[DFT (r2SCAN)] Dy3Ni6Al2 (space group Im-3m) (remark: metallic, and in good metals electrons carry most of the heat): κ_e (Wiedemann–Franz, 300 K) = 10 W/(m K), Pugh's ratio B/G = 1.96, longitudinal sound velocity v_L = 4.65 km s⁻¹, sound velocity v_T (shear mode) = 2.56 km s⁻¹, mean sound speed = 2.86 km s⁻¹, T_D = 339 K, glass limit of κ_lat = 0.87 W/(m K)
[DFT (r2SCAN)] Y2PdZn7 (space group P-4m2): per-atom electron population of the occupied Y(4d) states = 2.6, E_F-referenced center of mass of the occupied Y 4d partial DOS = -2.00 eV, per-atom electron population of the occupied Pd(4d) states = 9.5, E_F-referenced center of mass of the occupied Pd 4d partial DOS = -3.11 eV, per-atom electron population of the occupied Zn(3d) states = 10, E_F-referenced center of mass of the occupied Zn 3d partial DOS = -7.45 eV
[DFT (r2SCAN)] ScHf2Zn3 (space group P4/mmm): stiffness matrix element C11 = 139 GPa, stiffness matrix element C12 = 92.7 GPa, stiffness matrix element C13 = 94.3 GPa, stiffness matrix element C33 = 138 GPa, stiffness matrix element C44 = 83.9 GPa, stiffness matrix element C66 = 82.6 GPa
[r2SCAN+rVV10] In3GaBi2 (space group Pmc21): mean net atomic charge of In from Bader analysis = 0.19 e, mean net atomic charge of Ga from Bader analysis = 0.02 e, mean net atomic charge of Bi from Bader analysis = -0.29 e
[r2SCAN+rVV10] NbI2F2 (space group Immm): hull distance = 0.0 meV atom⁻¹, cohesion energy = 4.23 eV per atom, ρ = 4.99 g/cm³, formation energy with SOC = -1.933 eV per atom
[DFT (r2SCAN)] Ba4Ag (space group I4/m): density of states at the Fermi level = 0.88 per eV per atom
[DFT (r2SCAN)] Zr6PtSn2 (space group P-62m): CIE L* = 77, CIELAB a* = 1, colour coordinate b* = 3, chroma (C*_ab) = 3
[DFT (r2SCAN)] rhombohedral Ni3Se2: ρλ along the worst axis = 18.4 ×10⁻¹⁶ Ω m²
[DFT (r2SCAN)] YTiIr2Al (space group I-4m2): density of states at the Fermi level = 0.72 per eV per atom
[r2SCAN+rVV10] PbTe (space group Cm): average Bader volume of Pb = 29.6 Å3, average Bader volume of Te = 40.8 Å3
[hybrid DFT (HSE06)] Tl4CaCdO8 (space group R3m): computed direct band gap = 0.45 eV, computed SOC-corrected band gap = 0.43 eV, computed E_g^dir (with SOC) = 0.43 eV
[r2SCAN+U] Sr4Ti3MoO12 (space group C2/m): average Bader volume of Sr = 15.7 Å3, average Bader volume of Ti = 6.7 Å3, average Bader volume of Mo = 9.8 Å3, average Bader volume of O = 12.6 Å3